Computed values

Within ωB97X-D3(BJ), gaseous V(O)Me3 (name: trimethyloxovanadium) is found to have a zero-point energy of 2.948 eV.